Computed values

DFT-r2SCAN predicts that Ni4Mg3Ge4 [Immm] has an electrons per atom (filled shells, Ni 3d) of 8.9, a band centre from the Fermi level (filled shells, Ni 3d) of -2.05 eV, an electrons per atom (filled shells, Ge 4s) of 1.6, a band centre from the Fermi level (filled shells, Ge 4s) of -9.16 eV, an electrons per atom (filled shells, Ge 4p) of 3.5 and a band centre from the Fermi level (filled shells, Ge 4p) of -3.58 eV.

DFT-r2SCAN predicts that Ni3La3Si2 [Pnma] has an electrons per atom (filled shells, La 5d) of 2.3, a band centre from the Fermi level (filled shells, La 5d) of -2.32 eV, an electrons per atom (filled shells, La 4f) of 0.2, a band centre from the Fermi level (filled shells, La 4f) of -1.78 eV, an electrons per atom (filled shells, Ni 3d) of 8.8 and a band centre from the Fermi level (filled shells, Ni 3d) of -2.31 eV.

DFT-r2SCAN predicts that AlPtRhTi [I-4m2] has an electrons per atom (filled shells, Al 3p) of 2.4 and a band centre from the Fermi level (filled shells, Al 3p) of -4.20 eV.

DFT-r2SCAN gives Sn4Ti6Sc [R-3m] an electrons per atom (filled shells, Sn 5p) of 3.2 and a band centre from the Fermi level (filled shells, Sn 5p) of -2.85 eV.

r²SCAN+U predicts that FeF3 [P6/mmm] has an electrons per atom (filled shells, Fe 3d) of 5.5, a band centre from the valence band top (filled shells, Fe 3d) of -5.00 eV, an electrons per atom (filled shells, F 2p) of 5.7 and a band centre from the valence band top (filled shells, F 2p) of -2.18 eV.

DFT-r2SCAN gives Au5Sr2Ge3 [Ibam] an electrons per atom (filled shells, Au 5d) of 9.7, a band centre from the Fermi level (filled shells, Au 5d) of -4.88 eV, an electrons per atom (filled shells, Ge 4s) of 1.7, a band centre from the Fermi level (filled shells, Ge 4s) of -8.66 eV, an electrons per atom (filled shells, Ge 4p) of 3.3 and a band centre from the Fermi level (filled shells, Ge 4p) of -3.30 eV.

DFT-r2SCAN predicts that RuAg3F8 [C222] has an electrons per atom (filled shells, Ag 4d) of 9.8, a band centre from the Fermi level (filled shells, Ag 4d) of -1.75 eV, an electrons per atom (filled shells, Ru 4d) of 5.4, a band centre from the Fermi level (filled shells, Ru 4d) of -5.12 eV, an electrons per atom (filled shells, F 2p) of 5.6 and a band centre from the Fermi level (filled shells, F 2p) of -4.85 eV.

DFT-r2SCAN predicts that Ga5Y3S12 [Ia-3d] has an electrons per atom (filled shells, Y 4d) of 1.6, an electrons per atom (filled shells, Ga 4s) of 0.9, a band centre from the valence band top (filled shells, Ga 4s) of -7.37 eV, an electrons per atom (filled shells, Ga 4p) of 1.7, an electrons per atom (filled shells, S 3p) of 4.7 and a band centre from the valence band top (filled shells, S 3p) of -2.09 eV.

r²SCAN+rVV10 gives C5H3ClCuNS [P2_1/c] an electrons per atom (filled shells, Cu 3d) of 9.7, a band centre from the valence band top (filled shells, Cu 3d) of -1.71 eV, an electrons per atom (filled shells, C 2p) of 2.4, a band centre from the valence band top (filled shells, C 2p) of -6.44 eV, an electrons per atom (filled shells, N 2p) of 3.2 and a band centre from the valence band top (filled shells, N 2p) of -5.98 eV.

DFT-r2SCAN gives Rh6Ga5Ge [Cmmm] an electrons per atom (filled shells, Ge 4s) of 1.3, a band centre from the Fermi level (filled shells, Ge 4s) of -10.16 eV, an electrons per atom (filled shells, Ge 4p) of 2.5 and a band centre from the Fermi level (filled shells, Ge 4p) of -5.17 eV.

DFT-r2SCAN predicts that NiNbBiSe3 [P2_1/m] has an electrons per atom (filled shells, Bi 6s) of 1.9, a band centre from the Fermi level (filled shells, Bi 6s) of -11.08 eV, an electrons per atom (filled shells, Bi 6p) of 2.8, a band centre from the Fermi level (filled shells, Bi 6p) of -2.86 eV, an electrons per atom (filled shells, Ni 3d) of 8.8 and a band centre from the Fermi level (filled shells, Ni 3d) of -2.02 eV.

DFT-r2SCAN predicts that AlGaIr2Mn2Ta2 [P-4m2] has an electrons per atom (filled shells, Ta 5d) of 3.9, a band centre from the valence band top (filled shells, Ta 5d) of -3.66 eV, an electrons per atom (filled shells, Mn 3d) of 6.1, a band centre from the valence band top (filled shells, Mn 3d) of -1.45 eV, an electrons per atom (filled shells, Ir 5d) of 7.9 and a band centre from the valence band top (filled shells, Ir 5d) of -4.21 eV.

r²SCAN+rVV10 predicts that C19H16FN3O [P-1] has an electrons per atom (filled shells, C 2p) of 2.8, a band centre from the valence band top (filled shells, C 2p) of -4.70 eV, an electrons per atom (filled shells, H 1s) of 0.7, a band centre from the valence band top (filled shells, H 1s) of -5.32 eV, an electrons per atom (filled shells, O 2p) of 4.6 and a band centre from the valence band top (filled shells, O 2p) of -2.77 eV.

r²SCAN+rVV10 predicts that C15H14Cl2CuN6O2 [P-1] has an electrons per atom (filled shells, Cu 3d) of 9.3, a band centre from the valence band top (filled shells, Cu 3d) of -2.01 eV, an electrons per atom (filled shells, C 2p) of 2.8, a band centre from the valence band top (filled shells, C 2p) of -5.23 eV, an electrons per atom (filled shells, O 2p) of 4.1 and a band centre from the valence band top (filled shells, O 2p) of -4.99 eV.

DFT-r2SCAN predicts that In12La3Ca [P4/mmm] has an electrons per atom (filled shells, La 5d) of 2.5, a band centre from the Fermi level (filled shells, La 5d) of -2.09 eV, an electrons per atom (filled shells, La 4f) of 0.1, a band centre from the Fermi level (filled shells, La 4f) of -1.17 eV, an electrons per atom (filled shells, In 5s) of 1.2 and a band centre from the Fermi level (filled shells, In 5s) of -5.13 eV.

DFT-r2SCAN predicts that ScAgZnGa [F-43m] has an electrons per atom (filled shells, Ga 4s) of 1.4, a band centre from the Fermi level (filled shells, Ga 4s) of -6.95 eV, an electrons per atom (filled shells, Ga 4p) of 2.9 and a band centre from the Fermi level (filled shells, Ga 4p) of -3.14 eV.